DFT results

We ran DFT (r2SCAN) on an O atom (bonded to 1 In, 1 Ga and 2 Zn; 3.69 Å from the defect) at an O vacancy holding one H (charge +1; as H on metal; the missing O was bonded to 2 In and 2 Ga; nearest metals Ga at 1.8 Å, In at 2.1 Å, Ga at 2.3 Å, In at 2.5 Å and In at 3.6 Å) in non-crystalline InGaZnO4 formed by cooling at 270 kelvin per picosecond (remark: not checked against measurements; a learned potential made the glass; without the cell's charged background, about 0.2 eV higher per unit of positive charge; with the core hole its sign may differ) and found that its initial-state O 1s binding-energy shift (relative to its element's mean in the defect-free film) is 0.58 eV and its initial-state O 1s binding-energy shift (relative to the same atom without the defect) is 0.20 eV.